Ti3Fe5RuSi2Ge in Cm; DFT (PBEsol); shear sound speed (polycrystalline): 4.328 km s⁻¹; elastic Debye temperature θ_D: 631.0 K
ScTa4Fe5 in #123; DFT (PBEsol); shear sound speed (polycrystalline): 2.525 km s⁻¹; elastic Debye temperature θ_D: 349.9 K
GaAl3Sb2As2 in Amm2; DFT (r2SCAN); shear sound speed (polycrystalline): 2.967 km s⁻¹; elastic Debye temperature θ_D: 331.1 K
Cr12GaSn2 in #87; DFT (PBEsol); shear sound speed (polycrystalline): 3.738 km s⁻¹; elastic Debye temperature θ_D: 536.0 K
Ir3RuO8 in #71; DFT (PBEsol); shear sound speed (polycrystalline): 3.144 km s⁻¹; elastic Debye temperature θ_D: 480.8 K
FeCoNi3 in #8; MACE-MPA-0 (machine-learned potential); shear sound speed (polycrystalline): 3.332 km s⁻¹; elastic Debye temperature θ_D: 495.3 K
Nb5MoN6 in #162; PET-MAD-S 1.6 (machine-learned potential); shear sound speed (polycrystalline): 5.003 km s⁻¹; elastic Debye temperature θ_D: 746.4 K
Ti6W3CoNi2 in #65; PET-OMat-S (machine-learned potential); shear sound speed (polycrystalline): 2.369 km s⁻¹; elastic Debye temperature θ_D: 323.3 K
Al10As8BiP in #81; PET-OMat-S+D3(BJ) (machine-learned potential); shear sound speed (polycrystalline): 3.137 km s⁻¹; elastic Debye temperature θ_D: 363.8 K
Au; DFT (r2SCAN) (remark: doubtful); shear sound speed (polycrystalline): 0.991 km s⁻¹; elastic Debye temperature θ_D: 129.2 K; vs expt.: transverse speed of sound = 1200 m/s (293 K, hard drawn), Debye temperature = 170 K (3-layer polytype, calorimetric, Debye curve fitted where Cm = half of 3R)
YSc3Al2N6 in Pm; PET-MAD-S 1.6 (machine-learned potential); shear sound speed (polycrystalline): 4.709 km s⁻¹; elastic Debye temperature θ_D: 686.3 K
Ba6Zn2HgIn3 in #71; MACE-MPA-0 (machine-learned potential); shear sound speed (polycrystalline): 1.738 km s⁻¹; elastic Debye temperature θ_D: 171.6 K
BaSbAsP in #8; PET-OMAD-S (machine-learned potential); shear sound speed (polycrystalline): 1.897 km s⁻¹; elastic Debye temperature θ_D: 205.5 K
Ti10B3C3Si4 in #10; PET-MAD-S 1.6 (machine-learned potential); shear sound speed (polycrystalline): 5.063 km s⁻¹; elastic Debye temperature θ_D: 710.7 K
Li4Al2Ga2Te5Se3 in #1; PET-OMat-S (machine-learned potential); shear sound speed (polycrystalline): 1.928 km s⁻¹; elastic Debye temperature θ_D: 210.8 K
ZrSnGeSiO8 in #6; DFT (PBEsol); shear sound speed (polycrystalline): 4.472 km s⁻¹; elastic Debye temperature θ_D: 677.2 K
Ga2Ti2O7 in #14; DFT (PBEsol); shear sound speed (polycrystalline): 2.372 km s⁻¹; elastic Debye temperature θ_D: 342.9 K
ordered Ta0.5Nb0.5Ni5 in #2; PET-OMat-S (machine-learned potential); shear sound speed (polycrystalline): 2.821 km s⁻¹; elastic Debye temperature θ_D: 413.0 K
TaMoAs4 in #10; DFT (PBEsol); shear sound speed (polycrystalline): 3.148 km s⁻¹; elastic Debye temperature θ_D: 403.6 K
Cd3SnPb2As3Sb3 in #8; DFT (r2SCAN); shear sound speed (polycrystalline): 1.630 km s⁻¹; elastic Debye temperature θ_D: 170.3 K
MoW4Al in C2/m; DFT (r2SCAN); shear sound speed (polycrystalline): 2.849 km s⁻¹; elastic Debye temperature θ_D: 378.4 K
CoNiB2 in #26; DFT (r2SCAN); shear sound speed (polycrystalline): 4.296 km s⁻¹; elastic Debye temperature θ_D: 722.0 K
Ba4Hg2AsP3 in #8; MACE-MPA-0 (machine-learned potential); shear sound speed (polycrystalline): 1.787 km s⁻¹; elastic Debye temperature θ_D: 187.2 K
Mg5Zr3Ta in #44; PET-OMAD-S (machine-learned potential); shear sound speed (polycrystalline): 2.322 km s⁻¹; elastic Debye temperature θ_D: 277.2 K